Within DFT (r2SCAN), W_Ga + H near the interface of amorphous HfO2 on amorphous InGa3Zn2O8 (d_int = 4.0 Å (in a-InGa3Zn2O8, from interface #1)) (remark: one site in one model; shallow levels aren't counted; includes a wider rearrangement of the stack) is found to have an equilibrium charge state over the entire bandgap of amorphous InGa3Zn2O8 of 4 e.

O vacancy with added Cl near the amorphous Al2O3/amorphous InGa3Zn2O8 interface (d_int = 0.3 Å (in a-InGa3Zn2O8, from interface #1)) was studied in DFT (r2SCAN) (remark: one site in one model; shallow levels aren't counted), where its equilibrium charge state over the entire bandgap of amorphous InGa3Zn2O8 equals 1 e.